DFT results

tetragonal CdAs2 (001) (P41212) (t_film = 5.1 Å) was studied in HSE06, where its γ_surf equals 0.31 J/m^2.

hexagonal MgPdGa (10-10) (P-62m) (t_film = 8.5 Å) was studied in vdW-DF-cx, where its electronic density of states near the Fermi level (within about 0.2 eV) equals 0.373 states/eV per atom.